Calculated properties

According to HSE12, fluorite-type In2Pt has a density of states within about 0.2 eV of the Fermi level of 0.313 states/eV per atom and a mean Fermi velocity of 14.02 10⁵ m/s.
According to MACE-MPA-0 (machine-learned potential), the neutral point defect v_Ca (7-fold site) in Al4Ca5 (C2/m) (36-atom cell, Al-rich) has a formation energy of 1.91 eV.
According to r2SCAN meta-GGA, the point defect I_Br (site 2 of 2) in CaH2PbO2Br2 (Cm) (1 in 8) has a substitution energy of 0.65 eV.
According to DFT (PBEsol), the point defect W_Ti in GaInTi2 (P4/mmm) (1 in 16) has a density of states within about 0.4 eV of the Fermi level of 0.700 states/eV per atom.
According to HSE06 hybrid DFT, the point defect Cd_Al (site 1 of 4) in Al4Mo3Ti5N4 (P3m1) (25% Cd) has a density of states within about 0.4 eV of the Fermi level of 0.444 states/eV per atom.
At the r²SCAN+D3(BJ) level, the point defect Ir_V in tetragonal scheelite VBiO4 (1 in 4) shows a net spin moment of the cell of 2 μB and a largest spin moment on one atom of 0.827 μB.
At the v2-sregTM level, Ga2PdPtCa(100) (P4/nmm) (4.1 Å film) shows a density of states within about 0.2 eV of the Fermi level of 0.461 states/eV per atom.
According to DFT-LDA, the (001) surface of Fe3Ni2 (Pmna) (11.3 Å film) has a magnetic moment of 1.86 μB/atom.
According to DFT (PBEsol), a (10-10) film of Zr6CO2 (about 15 Å thick (on the ordered crystal's own axes), with S for the outermost O) has a density of states within about 0.2 eV of the Fermi level of 0.879 states/eV per atom.
According to r2SCAN meta-GGA, Y8PtP3Te4 (R-3m) has a formation energy of -1.70 eV/atom.
At the HSE06 hybrid DFT level, K2Zn2ScInCl12 (C2) shows a calculated band gap of 5.37 eV.
According to PET-OMAD-S (machine-learned potential), AlAu6Y (C2/m) has a volume of 17.7 Å³/atom.
At the r2SCAN meta-GGA level, Pt2V3 (Fmmm) shows a lattice constant a of 3.773 Å, a lattice constant b of 3.777 Å, a lattice constant c of 19.67 Å, a density of 12.87 g/cm³, a mean distance to the nearest neighbour of 2.669 Å and a mean distance from Pt to its 12 nearest neighbours of 2.702 Å.
At the r2SCAN meta-GGA level, InMg5(100) (Amm2) (6.5 Å film) shows a mean distance to the nearest neighbour of 3.023 Å, a distance between the film's outermost nuclei of 4.885 Å and a shortest distance between two atoms of 2.973 Å.
According to r2SCAN meta-GGA, NiIrSi4(11-20) (R-3m) (3.9 Å film) has a mean distance to the nearest neighbour of 2.290 Å, a distance between the film's outermost nuclei of 2.075 Å and a shortest distance between two atoms of 2.247 Å.
At the PET-MAD-S 1.6+D3(BJ) (machine-learned potential) level, the (10-10) surface of Ti2Si (P63/mmc) (7.6 Å film) shows a surface energy of 2.72 J/m2.
At the HSE06 hybrid DFT level, SnRh5(010) (Cmmm) (11.6 Å film) (remark: doubtful: it includes the strain energy of another functional's geometry) shows a surface energy of 2.52 J/m2.
According to HSE06 hybrid DFT, the neutral point defect v_O (site 8 of 8) in Zn7MgO8 (Cm) (32-atom cell, from the pure elements) (remark: doubtful: it includes the strain energy of another functional's geometry) has a formation energy of 4.07 eV.
At the r2SCAN meta-GGA level, the point defect Au_Ti in AlTi3 (P6_3/mmc) (1 in 18) shows a lattice constant a of 5.752 Å, a lattice constant c of 4.620 Å, a mean distance from the doped site to its 12 nearest neighbours of 2.871 Å and a change in volume per atom of -0.115 %.
At the r²SCAN+D3(BJ) level, a sheet of Al2Se5 (C2/m) (1 layer) shows a cleavage energy of 0.28 J/m2.
According to r2SCAN meta-GGA, Ga5Mn2Ti(100) (I4/mmm) (7.6 Å film) (remark: doubtful) has a work function of 4.37 eV.
According to PET-OMAD-S (machine-learned potential), the (11-20) surface of Na2Nb2Se3S (P3m1) (3.5 Å film) has a surface energy of 0.85 J/m2.
According to HSE06 hybrid DFT, Rh4Ru(10-11) (R-3m) (6.9 Å film) has a work function of 4.55 eV.
At the HSE06 hybrid DFT level, chalcopyrite AlAgTe2 shows a shear modulus (Hill average) of 17.98 GPa, a Young's modulus (Hill average) of 47.65 GPa, an elastic constant C11 of 61.60 GPa, an elastic constant C12 of 36.42 GPa, an elastic constant C13 of 38.25 GPa and an elastic constant C33 of 58.87 GPa.